Simulation summary

According to r2SCAN+rVV10, the etch step *AlCl + *Cl → AlCl2(g) (the Al is an adatom, and takes Cl from the terrace) on RuAl(110) bearing 6.0 Cl per nm² on the terrace (cell area 1.00 nm²) (remark: its electronic state is in doubt; r2SCAN+rVV10's magnetism here may be an artefact) has an Al-Cl separation at the saddle point (bond formed in the reaction) of 2.50 Å, an Al-Cl separation at the saddle point (bond broken in the reaction) of 2.75 Å, a Ru-Cl separation at the saddle point (bond broken in the reaction) of 3.07 Å and a lower bound on the imaginary frequency of the transition state of 96 cm^-1.